Calculated properties

Calculations on an O atom (bonded to 2 Ga at 1.77 to 1.78 Å) in amorphous InGaZnO4 quenched at 270 K/ps (pristine, quenched model 3) with LAK on r²SCAN geometries (remark: such values missed their lab check; a learned potential made the glass) yield an electric quadrupole coupling constant C_Q of the O-17 nucleus of -6.35 MHz.